DFT results

Hf₃Ti₂C₂N₃(010) surface [Imm2, #44], 4.5 Å thick by HSE12 => calculated band gap 0.0 eV
IrF₄ [Fdd2, #43] by LDA (remark: doubtful: it includes the strain energy of another functional's geometry) => formation energy -1.6 eV per atom
TaRu2Ge [I4/mmm], (100) surface, 4.1 Å film by r²SCAN+SOC => surface energy 2.3 J/m²
Cu2P, (111) film, about 12 Å thick by LDA => calculated band gap 0.0 eV
Sr2Sb [I4/mmm], (100) surface, 7.4 Å film by LDA (remark: doubtful: it includes the strain energy of another functional's geometry) => surface energy 0.6 J/m²
CsBrClF [P63mc] by r²SCAN => formation energy -1.6 eV per atom
TaFeGe(101̄0) surface [P6̄2m, #189], 21.4 Å thick by GGA-PBEsol => magnetic moment 0.1 μB per atom
NaO [P-6m2] by GGA-PBEsol => bulk modulus 47 GPa
Mn₅NiS₈ [I4̄m2, #119], Zn-on-Mn substitution (4-fold site), 1 of 10 replaced by HSE06 (remark: doubtful: it includes the strain energy of another functional's geometry) => substitution energy -0.2 eV
Ga2NP [Pmc21], (110) surface, 15.2 Å film by r²SCAN => calculated band gap 1.3 eV
corundum-type Ti2O3 [R-3c] by GGA-PBEsol => density of states within about 0.4 eV of the Fermi level 0.588 states/eV per atom
Nb₂Ru₃Al [P4/mmm, #123] by r²SCAN+D3(BJ)+SOC => volume 15 Å³ per atom
NiAuAgIn₂ [P3m1, #156] by GAM => density of states within about 0.4 eV of the Fermi level 0.476 states/eV per atom
Cs₂AgPbBr₅Cl [I4mm, #107] by HSE06 => formation energy -1.3 eV per atom
Cr3Si-type Ti₃Pt by HSE03 => density of states within about 0.4 eV of the Fermi level 0.963 states/eV per atom
Ba2PdSe [R-3m], (11-20) surface, 4.6 Å film by SevenNet-l3i5 (machine-learned potential) => surface energy 0.4 J/m²
Mg₂LaCo₉ [C2/m, #12], neutral La-on-Mg antisite defect, 36-atom host supercell, chemical potentials taken from the elemental phases by GGA-PBEsol => formation energy 0.0 eV
TaVGe [Pnma, #62], Zr-on-vanadium substitution, 25% Zr-doped by r²SCAN+SOC => density of states within about 0.4 eV of the Fermi level 0.372 states/eV per atom
RhSn₄(110) surface [Ccce, #68], 11.1 Å thick by MS-PBEl => density of states within about 0.2 eV of the Fermi level 0.399 states/eV per atom
Mg₃PdZn(001) surface [C2/m, #12], 11.3 Å thick by r²SCAN => density of states within about 0.2 eV of the Fermi level 0.417 states/eV per atom
Sc₃Cu₃SiGe₂(101̄0) surface [P6̄2m, #189], 11.1 Å thick by HSE06 => calculated band gap 0.0 eV
ordered Cd₀.₅Hg₀.₅S, thin film exposing the (100) face, parent-cubic {110} orientation, with a thickness of about 10 Å by sX-LDA => ionization energy 6.4 eV
Bi₂OS₂ [C2/m, #12], freestanding sheet, 1-layer slab by rVV10 => ionization energy 5.5 eV
Ge [P4₂/mnm, #136] by GFN1-xTB (tight binding) => calculated widest gap near the Fermi level 0.487 eV, calculated gap between filled and empty levels 0.487 eV
Sc2Mn2CSi2 [I4/mmm] by r²SCAN => density of states within about 0.2 eV of the Fermi level 0.648 states/eV per atom, spin polarisation near the Fermi level -23.01 %, largest spin moment on one atom 3.113 μB
Nb3MoRu2 [P4/mmm], neutral Ru-on-Nb antisite (14-fold site), 24-atom cell by SCAN => density of states within about 0.4 eV of the Fermi level 0.762 states/eV per atom
Pd6SnBi2 [Cm] by HSE03 => density of states within about 0.4 eV of the Fermi level 0.289 states/eV per atom
Cd₃HgS₂Te₂ [P3m1, #156] by GGA-PBEsol => shear modulus (Hill average) 14.06 GPa, Young's modulus (Hill average) 38.45 GPa, elastic constant C11 67.72 GPa, elastic constant C12 40.19 GPa, elastic constant C13 34.27 GPa, elastic constant C33 80.52 GPa
CdCl₂ [R3̄m, #166], freestanding sheet, 1-layer slab by r²SCAN+D3(BJ) => electron effective mass 0.47 electron masses
hcp Ni by GGA-PBEsol => lattice constant a 2.447 Å, lattice constant c 4.014 Å, density 9.367 g/cm³, mean distance to the nearest neighbour 2.447 Å, shortest distance between two atoms 2.447 Å; vs experimental value: a = 2.495, c = 4.048 Å (hcp, 298 K); Ni (α): density = 8.9 g/cm³ (293 K)
MnGa6 [Cmcm] by GGA-PBEsol => density of states within about 0.4 eV of the Fermi level 0.331 states/eV per atom
Al3BP3As [Pmm2], Sn substituting for P (next to 2 Al and 2 B), 1 in 12 by HSE06 => substitution energy 2.1 eV